Simulation summary

With HSE06@PBE, we obtain for In3AlN4 (P-43m) a calculated band gap of 1.32 eV. With HSE06@PBE, we obtain for Sr2HfZrO6 (P2_1/c) a calculated band gap of 5.79 eV. Calculations on CoPd2NiGe4 (Pm) (-1% biaxial strain in the (001) plane) with r²SCAN+rVV10 yield a calculated band gap of 0.00 eV. With DFT-r2SCAN, we obtain for NaTaO3 (sodium tantalum oxide) (R3c) a calculated band gap of 3.41 eV. Experimentally, NaTaO3 (orthorhombic, Pnma) has a band gap of 4.1 eV (direct). Calculations on Mn2PAs (Pmn2_1) (+3% biaxial strain in the (001) plane, other dimensions held) with DFT-PBE yield a calculated band gap of 0.00 eV. With r²SCAN+SOC, we obtain for CoTe (cobalt(II) telluride) (P6_3/mmc) (-0.75% biaxial strain in the (0001) plane) a calculated band gap of 0.00 eV. Calculations on MnFe2Pt3Ni6 (Pmm2) with DFT-PBEsol yield a calculated band gap of 0.00 eV. With DFT-HSE06, we obtain for CaPbHf2O6 (P4/mmm) (on the lattice of CaPbTi2O6) a calculated band gap of 4.41 eV.